Simulation summary

MS-B86bl gives InAl3PAs3 (P3m1, #156) a calculated VBM–CBM gap of 1.35 eV.
PBE0 gives BaCoSeSO8 (Cm, #8) (up-up-down magnetic order) a calculated VBM–CBM gap of 4.83 eV.